Formula, Symmetry, Case, Method, Result
NdPS, Pnma, "interstitial H, in the growth that favours it most", r²SCAN with HSE06 band edges, defect formation energy at the valence band maximum (q = +1) 0.55 eV; defect formation energy at the valence band maximum (q = 0) 1.29 eV; defect formation energy at the valence band maximum (q = -1) 2.60 eV
NiHfCl6, P-31c, -, r²SCAN+U+rVV10, "electron affinity EEA of the free-standing monolayer 4.57 eV; net magnetic moment of the monolayer 2 μB per formula unit; single-layer thickness (outermost atoms, center to center) 2.79 Å; relaxation strain of the exfoliated layer 0.2 %; center-to-center distance between adjacent layers in the bulk 5.85 Å; distance of closest approach between atoms of different layers 3.65 Å"
MgO, Fm-3m, Mn on Mg's site, r²SCAN with HSE06 band edges, emission bandwidth at 300 K for electron capture by a center of charge +1 0.85 eV
alpha-quartz SiO₂, -, Hf_Si–Cuᵢ, HSE06 hybrid DFT, "binding energy Eb (p-type limit, EF = Ev, positive means attraction) 0.36 eV; binding energy Eb (EF = Ev + Eg/2, positive means attraction) 0.31 eV; binding energy Eb (neutral pair from neutral constituents, positive means attraction) 0.72 eV"